Simulation summary

We ran rMS-RPBEl on cubic ScTa$_{2}$ (Fd-3m, #227) and found that its ΔE$_{f}$ is 0.21 eV/atom.